Computed values

- C dangling bond (backed by three C, a C on a Si site of the top layer) with added H near the interface of SiO2 on the polar faces of 4H-SiC (model 4), 1.1 Å deep in 4H-SiC, interface 1, Si-face (0001) 4H-SiC/SiO2: HSE06 hybrid DFT (remark: one site in one model; a lower structure may be missing; this method missed its lab check) binding energy (positive if bound) relative to interstitial H 7.2 Å into the 4H-SiC (Fermi level at the VBM of 4H-SiC) 0.98 eV, binding energy (positive if bound) relative to interstitial H 7.2 Å into the 4H-SiC (Fermi level at mid-gap of 4H-SiC) 4.03 eV, binding energy (positive if bound) relative to interstitial H 7.2 Å into the 4H-SiC (Fermi level at the CBM of 4H-SiC) 2.88 eV
- HfAl2O5 in non-crystalline form, reaction Al-O + H2O → Al-OH + H-O of one molecule with one Al-O bond, avg. over 3 typical bond sites: r²SCAN+rVV10 (remark: this method missed its lab check on reaction energies; a learned potential made the glass; the search is unsure in glasses with a metal; many such bonds gave no path; at some sites the attacked bond doesn't fully break; at some sites it includes a lasting rearrangement of the glass) reaction energy (from the free gas and the empty glass, negative if favourable) 0.38 eV
- otherwise clean Si(001)-2×1, with one C atom in the nearest like top site that isn't bonded to the site, reaction SiH2* → SiH* + H* (decomposition of an adsorbed fragment; the group's H moves to a surface Si atom that is bonded to its site) bridging neighbouring atoms of two dimers in one row (Si and Si), 2.36 nm² cell: rev-vdW-DF2//r²SCAN+rVV10 (remark: r2SCAN+rVV10 missed its lab check on barriers; a state with two lone dangling bonds may have a lower, spin-polarized form) activation barrier 0.68 eV, reverse barrier 0.81 eV
- CuAu-I ordered In0.5Ga0.5As, indium vacancy paired with the hydrogen interstitial, In and Ga in alternate (001) planes (the real alloy is mostly random), charge -2, atom: As with 2 Ga at 2.44 to 2.45 Å and 1 In at 2.61 Å, 2.3 Å from the defect: r2SCAN meta-GGA Bader charge of As (ground state) -0.54 e, change in the Bader charge of As (from the perfect crystal) 0.15 e
- isolated neutral Cd–Cd atom pair, CM-frame energies, classical scattering off the repulsive wall of the lowest electronic state found: scalar-relativistic LDA (remark: not checked against measurements) momentum-transfer cross section (at 100 eV) 5.41 Å², momentum-transfer cross section (at 300 eV) 3.48 Å², momentum-transfer cross section (at 1000 eV) 1.94 Å², momentum-transfer cross section (at 3000 eV) 1.06 Å²
- amorphous phase of In-Ga-Zn-O with 5:1:3 cation stoichiometry, In atom (bonded to 6 O; 3.86 Å from the defect) at an O vacancy (charge +2; the missing O was bonded to 3 In; nearest metals In at 2.1 Å, In at 2.4 Å, In at 2.5 Å, Ga at 3.1 Å and Zn at 3.5 Å): r2SCAN meta-GGA (remark: such values missed their lab check, which had only other elements; a learned potential made the glass) quadrupole coupling C_Q of ¹¹⁵In 218 MHz, field-gradient asymmetry η 0.53
- wurtzite gallium nitride, boron dopant on a gallium site paired with the fluorine interstitial, q = -1: r2SCAN meta-GGA (remark: such values missed their lab check, which had only other elements) initial-state Ga 2p binding-energy shift from the perfect crystal (mean over 3 atoms 2.3 Å from the defect's centre) -0.68 eV, initial-state Ga 2p binding-energy shift from the perfect crystal (one atom 3.7 Å from the defect's centre) -1.03 eV, initial-state Ga 2p binding-energy shift from the perfect crystal (mean over 3 atoms 4.5 Å from the defect's centre) -0.31 eV
- single V atom on freestanding pristine monolayer 1H-WSe2: HSE06+rVV10 on r²SCAN+rVV10 geometries (remark: not checked against measurements; the top is a crossing of two electronic states; assumes that the spin changes freely; a lower state that displaces an atom of the sheet isn't counted) barrier to pass through the sheet from its deepest site 1.56 eV
- ligand-exchange pathway from MoO2Cl2 + AlI3 to MoO2ClI + AlClI2 in the gas phase: ωB97X-D3(BJ) Mo-Cl distance (reacting bond in the first reactant) 2.24 Å, Mo-Cl Mayer bond order (reacting bond in the first reactant) 1.00, Hirshfeld charge on the Mo in the first reactant 0.89 e, Al-I distance (reacting bond in the second reactant) 2.43 Å, Al-I Mayer bond order (reacting bond in the second reactant) 1.29, Hirshfeld charge on the Al in the second reactant 0.35 e
- clean Rh(111) surface, C atom (bonded to 3 H and C; one of 2 alike) of intact adsorbed acetone, θ = 1.01 nm⁻²: r²SCAN ΔSCF on r²SCAN+rVV10 geometries core-level C 1s binding energy (from the Fermi level, calibrated to one measured line) 283.92 eV
- gas-phase reaction CoCp2 + Si(OH)(NH2)3 → Co(OSi(NH2)3)Cp + CpH, second reactant: a molecular model of a silanol on nitride; surface modeled: silicon nitride: ωB97M-V//ωB97X-D3(BJ) (remark: not checked against measurements; another of the model's groups binds in the highest saddle, which may lie too low) activation enthalpy at 298 K (from separated reactants, quartet path) 43.2 kJ/mol
- reaction [ZrCl(OH)(H2O)6]²⁺ ⇌ [ZrCl(OH)2(H2O)3]⁺ + 2 H2O + H⁺ in aqueous solution: PBE0-D3(BJ)/SMD//B3LYP-D4 with no outer waters and a literature proton hydration energy (remark: the same calculation in ωB97M-V/SMD missed its lab check; the method's mean absolute error on like measurements is 4.1 log units) pKa at 25 °C -6.0
- gas-phase reaction between WOF4 and CH3 yielding WOF3 and CH3F by abstraction: CCSD(T)//ωB97X-D3(BJ) (remark: the same calculation in ωB97M-V missed its lab check on transition metals' reaction enthalpies; strong spin-orbit coupling is left out) reaction enthalpy at 298 K 84.1 kJ/mol
- amorphous phase of In-Ga-Zn-O with 2:1:3 cation stoichiometry, O atom (bonded to 1 In and 2 Ga at 1.84 to 2.20 Å), pristine, quenched model 1: r²SCAN with semicore states (remark: such values missed their lab check; a learned potential made the glass) quadrupole coupling C_Q of ¹⁷O 3.89 MHz
- L12 Al3Sc(111) / 4 atomic planes of hcp Ru(0001) / L12 Al3Sc(111) junction, bottom/middle/top, surface cell ratio 3:13:3, ε_max = 1.8%, in-plane rotation of close-packed rows between adjacent crystals 16° (lower interface), 16° (upper interface), leads co-oriented: r2SCAN meta-GGA (remark: an idealized interface) interlayer spacing (between the Ru and the upper Al3Sc) 2.19 Å, shortest Ru-Al distance (between the Ru and the upper Al3Sc) 2.42 Å, shortest Ru-Sc distance (between the Ru and the upper Al3Sc) 2.46 Å
- amorphous TiO2, reaction Ti-O + H2 → Ti-H + H-O of one molecule with one Ti-O bond, at one 1.83 Å bond picked for a low transition state, with the attacked Ti bonded to 6 O, and the leaving O to 2 Ti at an angle of 146° to the bond, at the transition state: r²SCAN+rVV10 (remark: a learned potential made the glass; other bonds change too; reducing the cations instead may be far more favourable; the attacked bond doesn't fully break; a higher saddle may lie on the way) imaginary wavenumber with the rest of the glass held still 371 cm-1, distance from the attacked Ti to the leaving O 1.97 Å, distance from the attacked Ti to the molecule's attacking H 2.50 Å, distance from the molecule's attacking H to the transferred H 1.06 Å, distance from the leaving O to the transferred H 1.14 Å
- clean W(110) surface, reaction HfCp(NMe2)3 → C11H22HfN3* + H* (by C-H scission; HfCp(NMe2)3 = (cyclopentadienyl)tris(dimethylamido)hafnium) at a full inhibitor layer of methanesulfonic acid (bound by MeSO3H → CH3SO3* + ½ H2; 6.1 per nm²), 1.48 nm² supercell, gas pressure 10 Pa: transition-state theory on optB88-vdW//r²SCAN+rVV10 (remark: not checked against measurements; a product has no bond to the surface, and might desorb; an inhibitor lifts off the surface, over an unknown barrier; an unconfirmed saddle; assumes that the H is carried off; includes a rearrangement of the surface; the inhibitors move aside, over an unknown barrier; with estimated vibrations) log10 of the net rate per site in s⁻¹, ignoring competing reactions (150 °C) -9.5, log10 of the net rate per site in s⁻¹, ignoring competing reactions (250 °C) -9.0, log10 of the net rate per site in s⁻¹, ignoring competing reactions (350 °C) -8.7
- clean Ru(10-10) surface: r²SCAN on r²SCAN+rVV10 geometries work function 4.72 eV
- bare Pt(111), tetrakis(dimethylamido)hafnium adsorbed, 1.07 nm² cell: transition-state theory on optB88-vdW//r²SCAN+rVV10 (remark: not checked against measurements; its electronic state is in doubt) Arrhenius activation energy of molecular desorption (250 °C) 3.56 eV, log10 of the rate constant of molecular desorption in s⁻¹ (150 °C) -18.7, log10 of the rate constant of molecular desorption in s⁻¹ (250 °C) -10.6, log10 of the rate constant of molecular desorption in s⁻¹ (350 °C) -5.1, log10 of the rate constant of molecular desorption in s⁻¹ (450 °C) -1.1
- amorphous MoO3 with 4.1 OH per nm² (a model of molybdenum's native oxide), reaction MoO2Br2 → MoO2Br* + Br*, 1.46 nm² cell, gas at 10 Pa: transition-state theory on r²SCAN+rVV10 (remark: this method missed its lab check on sticking probabilities; from a constrained structure, not a true saddle; one patch of a glass that a learned potential made; with estimated vibrations) log10 of the prefactor of the reaction from the adsorbed state in s⁻¹ (250 °C) 12.8, log10 of the rate constant of the reaction from the adsorbed state in s⁻¹ (250 °C) 7.3
- an isolated pair of neutral V and Kr atoms, lowest electronic state found, relative to the separate atoms: scalar-relativistic Hartree-Fock (remark: not checked against measurements) interaction energy (2 Å apart) 3.992 eV, interaction energy (2.2 Å apart) 2.173 eV, interaction energy (2.4 Å apart) 1.321 eV, interaction energy (2.6 Å apart) 0.923 eV, interaction energy (2.8 Å apart) 0.681 eV, interaction energy (3 Å apart) 0.493 eV
- Si2N2O in non-crystalline form, reaction Si-N + HBr → Si-Br + H-N of one molecule with one Si-N bond, one 1.73 Å Si-N bond singled out for a low TS, attacked Si center bearing 1 O and 3 N, outgoing N attached to 3 Si with its other bonds 93° and 156° from the one that breaks: r²SCAN+rVV10 (remark: a learned potential made the glass; the highest of 2 saddles; rough, as the saddle's unstable mode wasn't resolved; the attacked bond doesn't fully break; a higher saddle may lie on the way) zero-point correction to the transition-state energy (relative to the free gas and the empty glass) 0.11 eV
- reaction Cu(acac)* + O* → Cu* + CH3C(O)2CHC(CH3)O* on Cu(111), acac: acetylacetonate: rev-vdW-DF2 (remark: this method puts whole depositions too far uphill) reaction energy (each species adsorbed separately) 0.86 eV
- an antiparallel bilayer of WSe2 in AbA CbC stacking, sites lettered from the bottom, anions in capitals: r²SCAN+rVV10 (remark: not checked against measurements) energy relative to AbA BaB stacking 22.82 meV per unit cell